First-principles data

monoclinic Cl2 O8 Sr1 [#12] by r2SCAN -> crystallographic density Dx 3.39 g/cm^3, energy relative to the most stable decomposition products 106 meV atom⁻¹, energy of cohesion 3.16 eV per atom [experiment: Cl2 O8 Sr1 (phase not stated): density 3 g/cm³ (298 K)]
tetragonal Be2 Mo1 N4 Zn1 [#82] by r2SCAN -> electronic contribution to the dielectric constant from r2SCAN 6.95
tetragonal Eu2 F1 H5 Li2 [#123] by r2SCAN -> crystallographic density Dx 5.39 g/cm^3, energy relative to the most stable decomposition products 42 meV atom⁻¹, energy of cohesion 3.11 eV per atom, D(EF) 0.03 per eV per atom
Ba(OCN)I [Pnma] by HSE06 -> computed band gap 5.66 eV
orthorhombic Cr2 O6 Ta1 [#60] by r2SCAN+U+rVV10 -> computed band gap 0.00 eV
rhombohedral Hf3 N4 Ta2 [#166], spin-paired calculation by r2SCAN -> formation energy from the elements -1.54 eV per atom
hexagonal B1 Ca1 Ni2 [#180] by PBE -> total magnetic moment per atom 0.00 Bohr magnetons per atom
cubic Co1 H1 Ni3 [#221] by PBEsol -> total magnetic moment per atom 0.63 Bohr magnetons per atom
cubic double perovskite Ba2CaOsO6 by r2SCAN -> B0 125 GPa
trigonal Ca3 Cl6 P8 Si8 [#149] by r2SCAN+rVV10 -> volume 24.3 A^3/atom
cubic Cr1 Pt6 V1 [#225] by PBE -> formation energy from the elements -0.35 eV per atom
Cu(BF4)F2 [C2/m] by r2SCAN -> formation energy from the elements -2.31 eV per atom
rhombohedral Ag1 Co1 S2 [#166], gap: HSE06, wavelength: 2000, thickness: 500 by an independent-particle absorption spectrum (r2SCAN+rVV10, shifted to HSE06's gap) -> computed energy of the absorption threshold above the fundamental gap 1.23 eV, polarization anisotropy of the absorption onset 0.00 eV
tetragonal F4 Sc1 Tl1 [#127] by r2SCAN+rVV10 -> crystallographic density Dx 5.53 g/cm^3, energy relative to the most stable decomposition products 36 meV atom⁻¹, energy of cohesion 5.18 eV per atom
CsTl3Br4 [R-3m] by r2SCAN+rVV10 -> formation energy from the elements -1.22 eV per atom
double perovskite Sr2CaIrO6 by r2SCAN -> crystallographic density Dx 6.07 g/cm^3, energy relative to the most stable decomposition products -42 meV atom⁻¹, energy of cohesion 5.35 eV per atom